Calculated properties

| Compound | Case | Functional | Remark | Result |
|---|---|---|---|---|
| pristine (100) surface of TiN | reaction [C4H9S]* + GaCl3 → Cl* + [C4H9S]GaCl2 at a full inhibitor layer of butanethiol (bound by BuSH → C4H9S* + ½ H2; 5.6 per nm²), at a gas pressure of 10 Pa, in a 1.78 nm² simulation cell | transition-state theory on optB88-vdW//r²SCAN+rVV10 | not checked against measurements; from a constrained structure, not a true saddle; in the adsorbed product the ligand only bridges to the surface; other bonds change too; the reference layer relaxed to a lower form; the top may be a constrained point on the way into the layer; with estimated vibrations | log10 of the reverse rate constant in s⁻¹ at 250 °C -0.2 |
| clean ruthenium (0001) surface | reaction C3H7O* + H2 → iPrOH + H* at a full inhibitor layer of isopropanol (bound by iPrOH → C3H7O* + ½ H2; 3.8 per nm²), at a gas pressure of 10 Pa, in a 1.57 nm² simulation cell | transition-state theory on rev-vdW-DF2//r²SCAN+rVV10 | r2SCAN+rVV10 missed its lab check on layers' densities and losses; a lower path may exist | log10 of the reverse rate constant in s⁻¹ at 250 °C 8.3; log10 of the reaction probability at 250 °C -5.2 |
| amorphous HfO$_{2}$ with 6.7 OH/nm² | reaction O-[C3H9Si]* + Hf(OiPr)4 → O-Hf(OiPr)3* + [C3H9Si]OiPr (Hf(OiPr)4 = tetraisopropoxohafnium) at a full inhibitor layer of (dimethylamino)trimethylsilane (bound by SiMe3(NMe2) + H* → SiC3H9* + C2H7N; 2.5 per nm²), 1.19 nm² periodic slab model | HSE06-D3(BJ)//r²SCAN+rVV10 | not checked against measurements; crowded by its periodic images; one patch of a glass that a learned potential made | surface reaction barrier starting from the adsorbed state 1.37 eV |
| clean tungsten (110) surface | tetrakis(tert-butoxo)hafnium adsorbed on a full inhibitor layer of butanethiol (bound by BuSH → C4H9S* + ½ H2; 6.1 per nm²), less one molecule per cell,, 1.48 nm² periodic slab model | optB88-vdW//r²SCAN+rVV10 | not checked against measurements; the reference layer relaxed to a lower form | adsorption energy for molecular (undissociated) adsorption, negative if favorable -1.34 eV |
| OH-terminated α-cristobalite SiO$_{2}$(101) (single silanols, 4.9 OH/nm²) | reaction Ru(PhEt)(Et-chd) → Ru(PhEt)* + Et-chd (with further changes of bonds; Ru(PhEt)(Et-chd) = (1-ethyl-1,4-cyclohexadiene)(ethylbenzene)ruthenium), 1.63 nm² periodic slab model | HSE06-D3(BJ)//r²SCAN+rVV10 | r2SCAN+rVV10 missed its lab check on barriers; a lower path may exist; other bonds change too; the saddle covers only part of the step; the saddle may be that of another motion | surface reaction barrier starting from the adsorbed state 2.04 eV; saddle-point energy relative to the isolated reactants 0.97 eV |
| clean copper (111) surface | HfCl4 adsorbed on a full inhibitor layer of diethyl disulfide (bound by Et2S2 → 2 C2H5S*; 2.7 per nm²), less one molecule per cell,, at a gas pressure of 10 Pa, in a 1.48 nm² simulation cell | transition-state theory on r²SCAN+rVV10 | not checked against measurements; the inhibitors move aside, over an unknown barrier; the reference layer relaxed to a lower form; with estimated vibrations | log₁₀ of the equilibrium fractional surface coverage of the undissociated molecule at 250 °C, reactions excluded 0.0 |
| amorphous Al$_{2}$O$_{3}$ with 7.2 OH/nm² | reaction [C6H5O3P]H* + MoCl5 → [C6H5O3P]MoCl4* + HCl at a full inhibitor layer of phenylphosphonic acid (bound by PhPO3H2 + OH* → PC6H6O3* + H2O; 3.6 per nm²), less one molecule per cell,, 1.11 nm² periodic slab model | r²SCAN+rVV10 | not checked against measurements; one patch of a glass that a learned potential made; the reference layer relaxed to a lower form; the slab has a lower form | ΔE$_{rxn}$ (separated reactants → separated products) -0.15 eV |